| Formula | Space group | System | Method | Remark | Result |
|---|---|---|---|---|---|
| (110) half-Heusler IrTiAs surface | - | 10.4 Å film | HISS+SOC | - | computed smallest direct gap 0.694 eV |
| ZnPt2IrSc4 | R-3m, #166 | - | r2SCAN meta-GGA | - | lattice constant a 4.622 Å; lattice constant c 22.78 Å |
| CdCa2As2 | Cmc2_1, #36 | neutral vacant As site (Va_As) (8-fold site), 30-atom cell | r2SCAN meta-GGA | - | mean outward shift of the defect site's first shell of neighbours -0.012 Å; largest shift of a host atom 0.408 Å |
| Ga3In12Si2N13 | C2, #5 | far pair | PET-OMat-S (machine-learned potential) | - | interaction energy of the pair (negative for attraction) -0.471 eV |
| PtK2I4 | P4/mmm, #123 | - | MACE-MPA-0+D3(BJ) (machine-learned potential) | - | shear modulus (Hill average) 6.81 GPa; Young's modulus (Hill average) 16.84 GPa; elastic constant C11 26.43 GPa; elastic constant C12 3.57 GPa; elastic constant C13 5.81 GPa; elastic constant C33 14.93 GPa |
| CuRh2Zr | Fm-3m, #225 | neutral vacant Zr site (Va_Zr), 32-atom cell | DFT (PBEsol) | - | density of states within about 0.4 eV of the Fermi level 0.783 states/eV per atom |
| W6IrCo | Pm-3 | neutral Ir-on-W antisite, 32-atom cell, from the pure elements | SevenNet-l3i5 (machine-learned potential) | - | formation energy 0.0 eV |
| chalcopyrite zinc germanium diarsenide | - | Ta replacing Ge (Ta_Ge), 1 in 8 | r2SCAN meta-GGA | - | lattice constant a 5.679 Å; lattice constant c 11.28 Å; mean distance from the doped site to its 4 nearest neighbours 2.490 Å; change in volume per atom 0.887 % |
| GaAu2BaGe | Cmme, #67 | In replacing Ga (In_Ga), 1 in 6 | r2SCAN meta-GGA | - | substitution energy 0.0 eV |
| hafnium trialuminide (HfAl3) | Fmmm, #69 | - | LAK | doubtful | extinction coefficient at 589 nm 2.314 |
| WReS3Se | Cm | - | r²SCAN+D3(BJ) | - | density of states within about 0.2 eV of the Fermi level 0.449 states/eV per atom |
| cadmium carbodiimide (CdCN2) | R-3m, #166 | Fe replacing Cd (Fe_Cd), 1 in 13 | GAM | - | computed widest gap near the Fermi level 1.479 eV; computed gap between filled and empty levels 0.000 eV |